Q: What does DFT-HSE06 give for Au on Si's site next to interstitial F in diamond cubic Si (Fd-3m) (in its lowest form at each charge) (remark: the spin is unsure)?
A: The P_min (q = 0), lowest principal value of the elastic dipole tensor Pij (P > 0 for expansion) is 5.5 eV, the middle principal value of the elastic dipole tensor Pij at q = 0 (positive = expands the crystal) is 5.6 eV and the largest eigenvalue of the defect force-dipole tensor at charge 0 (positive when the defect expands the lattice) is 19.1 eV.

Q: What does PBE0-D3(BJ) on r2SCAN+rVV10 geometries give for the reaction Ge-Se + HBr → Ge-Br + H-Se of one molecule with one Ge-Se bond in amorphous GeSe2 (at one 2.39 Å bond picked for a low transition state, with the attacked Ge bonded to 4 Se, and the leaving Se to 2 Ge at an angle of 103° to the bond) (remark: barely checked against measurements; a learned potential made the glass; probably about 0.2 eV too low, to judge by coupled cluster on molecules; the highest of 3 saddles; a higher saddle may lie on the way)?
A: The energy barrier relative to the most stable pre-reaction complex at the bond is 0.63 eV.

Task: estimate the DFT-r2SCAN result for a freestanding (001) thin film (t = 1.83 nm) of ZrSi2 (Cmcm, #63) (10-layer slab) (remark: this method missed its lab check on elements' work functions).
Answer: work function 4.38 eV

Task: estimate the optB88-vdW//rev-vdW-DF2 result for the reaction 6 HfN(s) + N2H4(g) → 2 Hf3N4(s) + 2 H2(g) (remark: not checked against measurements).
Answer: reaction energy from total electronic energies -2.42 eV, ΔrG at 200 °C, pi = 1 bar for every gas -3.15 eV, ΔrG at 300 °C, pi = 1 bar for every gas -3.21 eV and ΔrG at 400 °C, pi = 1 bar for every gas -3.27 eV

Task: estimate the ωB97M-V//ωB97X-D3(BJ) result for the gas-phase conversion of Ta(CH3)2Cl2I to Ta(CH3)Cl2I2 via protonolysis by HI with release of CH4.
Answer: Eckart-barrier tunneling enhancement factor at the highest saddle point at 100 °C 1.1, Eckart-barrier tunneling enhancement factor at the highest saddle point at 200 °C 1, Eckart-barrier tunneling enhancement factor at the highest saddle point at 300 °C 1 and Eckart-barrier tunneling enhancement factor at the highest saddle point at 400 °C 1

Q: What does RPBE on r2SCAN geometries give for one impact of a neutral 35 eV Ar atom on amorphous SiO2 with 1.4 free OH per nm² (incident along the normal, on a line that passes 0.34 Å from O 0.6 Å below the top and 1.46 Å from Si 1.2 Å below the top, slab at 0 K, at the moment of the greatest force on the projectile) (remark: not checked against measurements; one trajectory, not a mean; a learned potential made the glass)?
A: The potential energy relative to the slab at rest and the projectile at infinity is 11.92 eV.

Task: estimate the LAK on r2SCAN geometries result for an In atom (bonded to 6 O at 2.09 to 2.45 Å) in amorphous indium gallium zinc oxide with an atomic ratio of In:Ga:Zn = 4:1:1 (undefected host, quenched structure no. 5) (remark: such values missed their lab check, which had only other elements; a learned potential made the glass).
Answer: ¹¹⁵In quadrupole coupling C_Q (eQV_zz/h) -206 MHz

Q: What does DD-PBE0 give for F on O's site in amorphous In-Ga-Zn oxide (In:Ga:Zn = 1:1:4) (at an O site originally bonded to Ga at 1.82 Å, Zn at 1.90 Å, Zn at 1.94 Å) (remark: a learned potential made the glass; not checked against measurements; one site in one model)?
A: The Fermi level, counted upwards from the conduction band minimum, at which the ion takes two electrons and parts into a neutral O vacancy and a distant ion (charge +1) is 0.19 eV.

Task: estimate the r2SCAN+rVV10 result for a free-standing (100) nanosheet of β-Ga2O3 (C2/m) containing 6 layers of cations (indexed on a 12.2 × 3.0 × 5.8 Å cell, 2×1 cell, bare, doped with 1 Si for Ga and 1 N for O per 35 Å² cell, dopants in the outermost cation layer) (remark: not checked against measurements).
Answer: shortest interatomic distance between Si and N 1.73 Å and bond-vector change averaged over bonds far from the dopants 0.00 Å

Task: estimate the transition-state theory on r2SCAN+rVV10 result for the reaction Si-CH3 + HBr → Si-Br + CH4 of one molecule with one Si-CH3 bond in organosilicate glass (SiCOH) with one methyl group to three Si (modelled as Si30C10O55H30) (at one 1.84 Å bond picked for a low transition state, with the attacked Si bonded to 3 O and 1 C, and the leaving C to 3 H and 1 Si at angles of 111°, 111° and 111° to the bond) (remark: not checked against measurements; the glass is a bond-switching model; may be several orders of magnitude too high; no tunnelling or back reaction).
Answer: log10 rate coefficient (s⁻¹, molecule already at the bond, 25 °C) -16.8 and log₁₀ of the pseudo-first-order rate constant per bond in s⁻¹, in equilibrium with gas at 1 bar and 25 °C -18.1

Task: estimate the DFT-r2SCAN result for an O atom (bonded to 2 In and 2 Zn; 2.87 Å from the defect) at interstitial H (charge -1; as a hydroxyl; nearest metals Zn at 2.5 Å, Zn at 2.6 Å, In at 2.7 Å, In at 2.8 Å and In at 2.9 Å) in non-crystalline In-Zn oxide of metal composition In:Zn = 2:1 (remark: such values missed their lab check; a learned potential made the glass; metals trap two of the electrons, and in HSE06 such forms are almost never as stable as charge +1; includes a lasting rearrangement of the glass).
Answer: C_Q (e²qQ/h) of ¹⁷O 2.10 MHz and η (EFG) 0.89

Q: What does DFT-r2SCAN give for TiSi2 (Cmcm, #63) (C49 structure with a < c < b, stretched along [001] under uniaxial stress)?
A: The smallest Christoffel matrix eigenvalue ρv² over all directions at 10% tensile strain is 51.7 GPa and the smallest Christoffel matrix eigenvalue ρv² over all directions at 12.5% tensile strain is 34.3 GPa.

Task: estimate the HSE06-D3(BJ) on r2SCAN+rVV10 geometries result for one Br atom on free-standing graphene with a divacancy whose 4 rim atoms are replaced by N (remark: r2SCAN+rVV10 missed the one such barrier measured; the atom probably desorbs more easily than it passes; partly strain, at r2SCAN+rVV10's lattice constant).
Answer: energy barrier from its landing spot through the sheet to the opposite side 3.63 eV

Q: What does RPBE on rescaled rev-vdW-DF2 geometries give for O penetration into Ru(10-10) (14.4 oxygen adatoms per square nanometer (10 per cell), all left on the surface but the most weakly bound, which moves from its best buried site no deeper than 2.15 Å to its best site 2.15 to 4.3 Å deep) (remark: not checked against measurements)?
A: The Ea (overall, without ZPE) is 2.14 eV.

Task: estimate the DFT-PBEsol result for Ru at the Mo(110)/TaN(0001) coincidence interface with Ta-terminated WC-type TaN (one impurity atom per 1.05 nm², near-coincidence match of 15:14 surface cells, in-plane rotation 0.4°, misfit accommodated by straining TaN 1.4% and -0.7%) (remark: the same calculation in r2SCAN missed its lab check; an idealized interface, with no sites tried inside the TaN).
Answer: Δ(2γ_int) per solute atom in the Rice-Wang model, solute on the Mo fracture surface (negative = embrittling) 0.02 eV

Q: What does r2SCAN ΔSCF on r2SCAN+rVV10 geometries give for a surface N atom (bonded to 4 Ta, and to Zn of the adsorbate; 0.2 Å above the adsorbate-free surface's top heavy atom) beside intact adsorbed ZnEt2 on bare, distorted (100) surface of cubic TaN (areal coverage of 0.65 per square nanometer) (remark: its lab check passed, but had no case like this; the thin slab distorts; the surface is metastable, as it has a lower form; the slab is probably too thin, so it may be 0.4 eV off)?
A: The N 1s core-level binding energy relative to EF (calibrated against one experimental peak) is 397.72 eV, the N 1s CLS relative to the substrate component is -0.70 eV, the N 1s initial-state shift vs. the substrate line is -0.63 eV and the final-state contribution to the N 1s core-level shift relative to the substrate peak is -0.07 eV.

Task: estimate the r2SCAN+rVV10 on r2SCAN geometries result for cleavage fracture on a (111) plane decorated with Zn_Ir substitutional defects in Ir (Fm-3m, #225) (Zn coverage 3.91 atoms nm⁻² or 1 per 4 primitive 1×1 cells, no net cell charge, cleavage through a 2.22 Å interlayer gap) (remark: the same calculation in r2SCAN missed its lab check).
Answer: change in relaxed ideal work of fracture per Zn atom (energy at the new surface minus that in the bulk, negative if embrittling) -0.32 eV and relative change in relaxed work of separation with respect to the pure crystal -3.4 %

Task: estimate the r2SCAN+rVV10 result for Mn on free-standing pristine 1L h-BN under +6% biaxial strain (tensile) (remark: this method missed its lab check).
Answer: binding energy at the most stable site, relative to the free atom (positive = bound) 0.16 eV, saddle-point energy for permeation relative to the free atom 2.70 eV, adsorption energy at the most stable site relative to bulk Mn, negative if more stable than the bulk 3.29 eV and transition-state energy of through-layer migration, bulk manganese as reference 6.16 eV

Task: estimate the B3LYP-D4/C-PCM result for aqueous-phase Si–N bond scission by F⁻/NH4⁺ in the SiN_x model cluster Si(NHSiH3)(NH2)2-NHSiH3 (3 additional explicit water molecules, 1 M preassociated etchant, associative pathway) (remark: this method missed its lab check; probably overstates the barrier, as another protonated group would leave first; ωB97M-V's Si-N barriers are far below those from measured etch rates).
Answer: increase in Gibbs energy at 25 °C across the pair of points setting the barrier in ωB97M-V 51.6 kJ/mol

Task: estimate the ωB97M-V/SMD//B3LYP-D4 result for the 2nd TS of Al-As scission in AlAs wet etching (etchant H3PO4, water solvent, cluster model Al(OH)2(H2O)-AsH2) (3 further explicit waters, etchant at 1 mol/L, a path on which the metal first binds the new group; at this point: 2 H transfers).
Answer: Wiberg bond index of the Al–As bond to the leaving group 0.71, intrinsic atomic orbital (IAO) charge on the Al center 1.26 e and q_IAO(leaving As) -0.37 e

Q: What does ωB97M-V/SMD//B3LYP-D4 give for SiH(GeH3)(OH)-GeH3 Si-Ge bond oxidation by peracetic acid (PAA) with HF in water, cluster model of SiGe (3 more explicit waters, c(etchant) = 1 mol/L, etchant preassembled, oxidation in multiple steps) (remark: this method missed its lab check)?
A: The Gibbs free energy of the reactant complex relative to the separated reactants at 25 °C is 19.0 kJ/mol, the ΔG‡(TS1) vs. separated reactants (Si–O formation + H transfer, 25 °C) is 70.9 kJ/mol, the Gibbs free energy change for forming the intermediate adduct from the separated reactants at 25 °C is 68.7 kJ/mol, the Gibbs free energy of TS2 relative to separated reactants (Ge–O formation, Si–Ge cleavage, O–O cleavage and 2 H transfers, 25 °C) is 81.4 kJ/mol and the ΔGPC relative to isolated reactants (T = 25 °C) is -440.4 kJ/mol.

Q: What does PBEsol on HSE06 geometries give for Sc on Hf's site next to Ta on Hf's site in monoclinic HfO2 (P21/c) (charge +1, spin 1/2, about C1 symmetry, nucleus: Sc with 7 O at 2.05 to 2.31 Å, part of the defect, 2.19 Å from the atom with the most spin)?
A: The integrated spin magnetization in the atom's Voronoi volume is -0.009 electrons.

Q: What does DFT-HSE06 give for Zn on Mg's site in MgO (Fm-3m) (charge +1, spin 1/2, about D2h symmetry, nucleus: O with 5 Mg at 2.09 to 2.11 Å and 1 Zn at 2.13 Å, 2.94 Å from the atom with the most spin, mean of 2 alike)?
A: The ¹⁷O A-tensor eigenvalue of smallest magnitude is -1.56 MHz, the intermediate-magnitude principal value of the ¹⁷O hyperfine tensor is 6.66 MHz, the ¹⁷O principal hyperfine coupling constant (largest in magnitude) is 6.68 MHz and the core spin-polarisation contribution to A_iso(¹⁷O) is 1.89 MHz.

Task: estimate the r2SCAN on r2SCAN+rVV10 geometries result for an O atom (bonded to H and C, and to Y of the surface) of intact adsorbed HCOOH on adsorbate-free Y2O3(111) in the bixbyite structure (areal coverage of 0.52 per square nanometer) (remark: at best metastable, as a reacted form is lower).
Answer: ground-state Bader charge of O -1.19 e, Bader charge on O in the core-hole state, including the charge of the hole -0.74 e and number of electrons gained by the adsorbate on core-hole formation from Bader analysis, which overestimates the charge transfer 0.23